First-principles data

| compound | case | theory | TS bond length of the new H-O bond [Å] | TS bond length of the new Si-N bond [Å] | saddle-point distance R(N···H) of the bond broken in the reaction [Å] | saddle-point distance R(Si···O) of the bond broken in the reaction [Å] | saddle-point imaginary-mode frequency (lower bound) [cm⁻¹] |
|---|---|---|---|---|---|---|---|
| β-Si3N4(0001) with respective NH2 and NH surface densities of 6.0 and 6.0 nm⁻² | reaction N-H* + SiHMe(OEt)2 → N-SiHMe(OEt)* + EtOH (first ligand exchange), 1.50 nm² cell | r²SCAN+rVV10 | 1.43 | 1.83 | 1.12 | 2.53 | 204 |